DFT results

ordered Sc$_{0.5}$In$_{0.5}$N (C2/m), biaxial ε$_∥$ = +4.5%, (001) plane / r2SCAN / m$_e$* 0.17 m_e